DFT results

At the r2SCAN+D3(BJ)-ATM level, Ba2N2Te in C2/m shows a volume of 27.6 Å³/atom.